Intact adsorbed pyrrole on a-SiO2 (4.1 OH/nm²) (coverage 0.69 per nm²) was studied in r²SCAN on r²SCAN+rVV10 geometries (remark: one small patch, and a learned potential made the glass; the surface is metastable, as it has a lower form), where its vacuum level (VL) shift due to the adsorbate, referenced to the adsorbate-free surface equals 0.17 eV.